Computed values

Calculations on monoclinic ordered Mg₀.₂₅Zn₀.₇₅O [Cm] with r2SCAN, quasi-harmonic to first order yield a r2SCAN-calculated average linear thermal expansivity at T = 300 K of 4.4 ppm/°C, a r²SCAN mean coefficient of linear thermal expansion (CLTE) between 300 and 1000 K of 6.1 ppm/°C, a r2SCAN Grüneisen parameter γ at 300 K of 0.68 and a (∂P/∂T)_V at 300 K (r2SCAN) of 1.85 MPa/K.
Calculations on tetragonal Cu₂YGe₂ [I4/mmm] with r2SCAN, quasi-harmonic to first order yield a r2SCAN-calculated average linear thermal expansivity at T = 300 K of 13.6 ppm/°C, a r²SCAN mean coefficient of linear thermal expansion (CLTE) between 300 and 1000 K of 14.1 ppm/°C, a r2SCAN Grüneisen parameter γ at 300 K of 1.87 and a (∂P/∂T)_V at 300 K (r2SCAN) of 4.41 MPa/K.
With r2SCAN, quasi-harmonic to first order, we obtain for monoclinic NbGaO₄ [C2/m] a r2SCAN-calculated average linear thermal expansivity at T = 300 K of 3.9 ppm/°C, a r²SCAN mean coefficient of linear thermal expansion (CLTE) between 300 and 1000 K of 5.1 ppm/°C, a r2SCAN Grüneisen parameter γ at 300 K of 0.88 and a (∂P/∂T)_V at 300 K (r2SCAN) of 2.16 MPa/K.
With r2SCAN, quasi-harmonic to first order, we obtain for Sc2Al [P63/mmc] a r2SCAN-calculated average linear thermal expansivity at T = 300 K of 10.7 ppm/°C, a r²SCAN mean coefficient of linear thermal expansion (CLTE) between 300 and 1000 K of 11.3 ppm/°C, a r2SCAN Grüneisen parameter γ at 300 K of 1.25 and a (∂P/∂T)_V at 300 K (r2SCAN) of 2.30 MPa/K.
With r2SCAN, quasi-harmonic to first order, we obtain for tetragonal InCu₂BSe₄ [I4̄] a r2SCAN-calculated average linear thermal expansivity at T = 300 K of 10.6 ppm/°C, a r²SCAN mean coefficient of linear thermal expansion (CLTE) between 300 and 1000 K of 11.3 ppm/°C, a r2SCAN Grüneisen parameter γ at 300 K of 1.27, a (∂P/∂T)_V at 300 K (r2SCAN) of 2.32 MPa/K, an axial thermal expansivity along a at T = 300 K from r²SCAN of 14.3 ppm/°C and an α_b (300 K, r2SCAN) of 14.3 ppm/°C.
Calculations on cubic Al₂FeSc₆ [Fm3̄m] with r2SCAN, quasi-harmonic to first order yield a r2SCAN-calculated average linear thermal expansivity at T = 300 K of 12.7 ppm/°C, a r²SCAN mean coefficient of linear thermal expansion (CLTE) between 300 and 1000 K of 13.7 ppm/°C, a r2SCAN Grüneisen parameter γ at 300 K of 1.28 and a (∂P/∂T)_V at 300 K (r2SCAN) of 2.39 MPa/K.
With r2SCAN, quasi-harmonic to first order, we obtain for Hf3Zr5N8 [R-3m] a r2SCAN-calculated average linear thermal expansivity at T = 300 K of 6.8 ppm/°C, a r²SCAN mean coefficient of linear thermal expansion (CLTE) between 300 and 1000 K of 8.0 ppm/°C, a r2SCAN Grüneisen parameter γ at 300 K of 1.91 and a (∂P/∂T)_V at 300 K (r2SCAN) of 5.34 MPa/K.
Calculations on ε-Lu₂S₃ with r2SCAN, quasi-harmonic to first order yield a r2SCAN-calculated average linear thermal expansivity at T = 300 K of 6.6 ppm/°C, a r²SCAN mean coefficient of linear thermal expansion (CLTE) between 300 and 1000 K of 7.1 ppm/°C, a r2SCAN Grüneisen parameter γ at 300 K of 0.99 and a (∂P/∂T)_V at 300 K (r2SCAN) of 1.60 MPa/K.
With r2SCAN, quasi-harmonic to first order, we obtain for antiperovskite PbSc₃B a r2SCAN-calculated average linear thermal expansivity at T = 300 K of 9.46 ppm/°C, a r²SCAN mean coefficient of linear thermal expansion (CLTE) between 300 and 1000 K of 10.3 ppm/°C, a r2SCAN Grüneisen parameter γ at 300 K of 1.32 and a (∂P/∂T)_V at 300 K (r2SCAN) of 2.35 MPa/K.
With r2SCAN, quasi-harmonic to first order, we obtain for ZnSb4O9 [P2/c] a r2SCAN-calculated average linear thermal expansivity at T = 300 K of 5.4 ppm/°C, a r²SCAN mean coefficient of linear thermal expansion (CLTE) between 300 and 1000 K of 6.6 ppm/°C, a r2SCAN Grüneisen parameter γ at 300 K of 0.59, a (∂P/∂T)_V at 300 K (r2SCAN) of 1.42 MPa/K, an axial thermal expansivity along a at T = 300 K from r²SCAN of -13.0 ppm/°C and an α_b (300 K, r2SCAN) of 16.5 ppm/°C.
With r2SCAN, quasi-harmonic to first order, we obtain for CrB-type NiPr a r2SCAN-calculated average linear thermal expansivity at T = 300 K of 13.97 ppm/°C, a r²SCAN mean coefficient of linear thermal expansion (CLTE) between 300 and 1000 K of 14.5 ppm/°C, a r2SCAN Grüneisen parameter γ at 300 K of 1.29 and a (∂P/∂T)_V at 300 K (r2SCAN) of 2.40 MPa/K.
Calculations on tetragonal GaScZnO₄ [P4₁22] with r2SCAN, quasi-harmonic to first order yield a r2SCAN-calculated average linear thermal expansivity at T = 300 K of 6.9 ppm/°C, a r²SCAN mean coefficient of linear thermal expansion (CLTE) between 300 and 1000 K of 8.4 ppm/°C, a r2SCAN Grüneisen parameter γ at 300 K of 1.261 and a (∂P/∂T)_V at 300 K (r2SCAN) of 3.61 MPa/K.
With r2SCAN, quasi-harmonic to first order, we obtain for tetragonal ZrSc₂N₃ [I4/mmm] a r2SCAN-calculated average linear thermal expansivity at T = 300 K of 6.8 ppm/°C, a r²SCAN mean coefficient of linear thermal expansion (CLTE) between 300 and 1000 K of 8.1 ppm/°C, a r2SCAN Grüneisen parameter γ at 300 K of 1.68 and a (∂P/∂T)_V at 300 K (r2SCAN) of 4.58 MPa/K.
Calculations on rhombohedral NiGeF₆ [R3̄] with r2SCAN, quasi-harmonic to first order yield a r2SCAN-calculated average linear thermal expansivity at T = 300 K of 20.2 ppm/°C, a r2SCAN Grüneisen parameter γ at 300 K of 0.73, a (∂P/∂T)_V at 300 K (r2SCAN) of 2.08 MPa/K, an axial thermal expansivity along a at T = 300 K from r²SCAN of 28.1 ppm/°C, an α_b (300 K, r2SCAN) of 28.1 ppm/°C and a r²SCAN linear thermal expansion coefficient α_c at 300 K of 4.3 ppm/°C.
With r2SCAN, quasi-harmonic to first order, we obtain for orthorhombic Ta₂TmN₄ [Cmcm] a r2SCAN-calculated average linear thermal expansivity at T = 300 K of 7.3 ppm/°C, a r²SCAN mean coefficient of linear thermal expansion (CLTE) between 300 and 1000 K of 8.48 ppm/°C, a r2SCAN Grüneisen parameter γ at 300 K of 2.15 and a (∂P/∂T)_V at 300 K (r2SCAN) of 5.90 MPa/K.
Calculations on Th3P4-type Nd₃Te₄ with r2SCAN, quasi-harmonic to first order yield a r2SCAN-calculated average linear thermal expansivity at T = 300 K of 22.6 ppm/°C, a r2SCAN Grüneisen parameter γ at 300 K of 2.782 and a (∂P/∂T)_V at 300 K (r2SCAN) of 3.68 MPa/K.
Calculations on 2H-CoAgO₂ with r2SCAN, quasi-harmonic to first order yield a r2SCAN-calculated average linear thermal expansivity at T = 300 K of 6.5 ppm/°C, a r²SCAN mean coefficient of linear thermal expansion (CLTE) between 300 and 1000 K of 8.0 ppm/°C, a r2SCAN Grüneisen parameter γ at 300 K of 1.25, a (∂P/∂T)_V at 300 K (r2SCAN) of 3.52 MPa/K, an axial thermal expansivity along a at T = 300 K from r²SCAN of 7.2 ppm/°C and an α_b (300 K, r2SCAN) of 7.2 ppm/°C.
Calculations on tetragonal CuMoTi₂ [P4/mmm] with r2SCAN, quasi-harmonic to first order yield a r2SCAN-calculated average linear thermal expansivity at T = 300 K of 9.0 ppm/°C, a r²SCAN mean coefficient of linear thermal expansion (CLTE) between 300 and 1000 K of 9.6 ppm/°C, a r2SCAN Grüneisen parameter γ at 300 K of 1.53 and a (∂P/∂T)_V at 300 K (r2SCAN) of 4.04 MPa/K.
Calculations on hexagonal MoTi₄C₅ [P6₃/mmc] with r2SCAN, quasi-harmonic to first order yield a r2SCAN-calculated average linear thermal expansivity at T = 300 K of 5.6 ppm/°C, a r²SCAN mean coefficient of linear thermal expansion (CLTE) between 300 and 1000 K of 7.09 ppm/°C, a r2SCAN Grüneisen parameter γ at 300 K of 1.66 and a (∂P/∂T)_V at 300 K (r2SCAN) of 4.65 MPa/K.
Calculations on cubic Cr₂ZnO₄ [Fd3̄m] with r2SCAN, quasi-harmonic to first order yield a r2SCAN-calculated average linear thermal expansivity at T = 300 K of 4.8 ppm/°C, a r²SCAN mean coefficient of linear thermal expansion (CLTE) between 300 and 1000 K of 6.4 ppm/°C, a r2SCAN Grüneisen parameter γ at 300 K of 0.97 and a (∂P/∂T)_V at 300 K (r2SCAN) of 2.83 MPa/K. Measurements on Cr2ZnO4 (Fd-3m) find a linear thermal expansion coefficient of 8.72 10⁻⁶/K (spinel).
With r2SCAN, quasi-harmonic to first order, we obtain for double perovskite ReBa₂LiO₆ [Fm3̄m] a r2SCAN-calculated average linear thermal expansivity at T = 300 K of 18.9 ppm/°C, a r2SCAN Grüneisen parameter γ at 300 K of 2.10 and a (∂P/∂T)_V at 300 K (r2SCAN) of 5.15 MPa/K.
With r2SCAN, quasi-harmonic to first order, we obtain for tetragonal Al₃Cu₁₃ [P4/mmm] a r2SCAN-calculated average linear thermal expansivity at T = 300 K of 14.71 ppm/°C, a r²SCAN mean coefficient of linear thermal expansion (CLTE) between 300 and 1000 K of 15.5 ppm/°C, a r2SCAN Grüneisen parameter γ at 300 K of 2.04 and a (∂P/∂T)_V at 300 K (r2SCAN) of 6.62 MPa/K.
Calculations on orthorhombic ZrLi₄O₄ [Cmcm] with r2SCAN, quasi-harmonic to first order yield a r2SCAN-calculated average linear thermal expansivity at T = 300 K of 15.6 ppm/°C, a r²SCAN mean coefficient of linear thermal expansion (CLTE) between 300 and 1000 K of 19.5 ppm/°C, a r2SCAN Grüneisen parameter γ at 300 K of 1.16 and a (∂P/∂T)_V at 300 K (r2SCAN) of 3.26 MPa/K.
With r2SCAN, quasi-harmonic to first order, we obtain for tetragonal AlNi₆W [P4/mmm] a r2SCAN-calculated average linear thermal expansivity at T = 300 K of 9.61 ppm/°C, a r²SCAN mean coefficient of linear thermal expansion (CLTE) between 300 and 1000 K of 10.3 ppm/°C, a r2SCAN Grüneisen parameter γ at 300 K of 1.87 and a (∂P/∂T)_V at 300 K (r2SCAN) of 6.41 MPa/K.